Q: What does DFT (r2SCAN) give for Sc3SiB5 (space group Cmcm)?
A: The calculated E_g is 0.00 eV.